Calculated properties

Task: estimate the r2SCAN result for GeSi3O8 (P3221).
Answer: static dielectric constant 4.8

Q: What does r2SCAN+U and HSE06 give for Co2VO3(PO4) (Cm)?
A: The static dielectric constant is 12.0.

Task: estimate the r2SCAN and r2SCAN+rVV10 result for W3MoTe4Se4 (P3m1).
Answer: static dielectric constant 14.3

Q: What does r2SCAN and r2SCAN+rVV10 give for CsNaS (P4/nmm)?
A: The static dielectric constant is 8.1.

Task: estimate the r2SCAN result for CaAg2ZrF8 (I-4).
Answer: static dielectric constant 14.2

Task: estimate the r2SCAN+U and HSE06 result for YFeGe2O7 (C2/m).
Answer: static dielectric constant 13.4

Q: What does r2SCAN give for B1 gallium nitride?
A: The static dielectric constant is 52.5.
In experiments on GaN (wurtzite, P63mc), the static permittivity is 9.

Task: estimate the r2SCAN result for Sr6SnO8 (Fm-3m).
Answer: static dielectric constant 12.1